{"compound": "amorphous SiO2 slab bearing 4.1 OH per square nanometer of surface", "system": "band of the symmetric N-C stretch of CH3 bonded to N (mixed with the rock of CH3 bonded to N; one mode per cell) at the reacting site after the step O-H* + O-Hf(C5H5)(NMe2)2* → (O)2Hf(C5H5)(NMe2)* + HNMe2 (earlier: HfCp(NMe2)3 binds at O-H and loses NMe2 as HNMe2), computational cell 1.5 nm² in area", "method": "r²SCAN+rVV10", "remark": "such values missed their lab check in r2SCAN+rVV10; one small patch, and a learned potential made the glass; the product may have lower forms", "harmonic vibrational frequency [1/cm]": 926, "harmonic band position after H → D exchange [1/cm]": 818}
{"compound": "diamond cubic Si", "space_group": "Fd-3m", "system": "substitutional N impurity (NSi), charge -1, C3v symmetry, local vibrational mode: the only one, 2-fold degenerate", "method": "r2SCAN", "harmonic frequency [1/cm]": 683, "vibrational wavenumber in the harmonic approximation using a cell with 64 sites and a single k point [1/cm]": 679, "harmonic LVM frequency (defect nitrogen as ¹⁵N instead of ¹⁴N) [1/cm]": 665}